r2SCAN+rVV10, calibrated gives GdSbO2Br2 (space group P4mm) an isomer shift of ¹²¹Sb of -8.61 mm/s.

r2SCAN+rVV10, calibrated predicts that Rb2NaSbCl6 (space group I4/m) has an isomer shift of ¹²¹Sb of -10.97 mm/s.